Computed values

Q: What does PET-MAD-S 1.6+D3(BJ) (machine-learned potential) give for GaAlAsSb (space group R3m)?
A: The elastic stiffness c44 is 30.06 GPa.

Q: What does PET-MAD-S 1.6 (machine-learned potential) give for AlInPSb (space group #156)?
A: The elastic stiffness c44 is 22.22 GPa, the Poisson's ratio νH in the Hill approximation is 0.288, the Vickers hardness predicted by an empirical model is 4.236 GPa, the polycrystalline longitudinal sound velocity is 4.604 km s⁻¹, the polycrystalline transverse sound velocity is 2.511 km s⁻¹ and the Debye temperature from elastic constants is 276.3 K.